DFT results

With r²SCAN, we obtain for Li2AsPSe4 in Cm a ΔH_mix relative to LiAsSe2 (C2/m) and LiPSe2 (C2/m) of 3.039 meV/atom.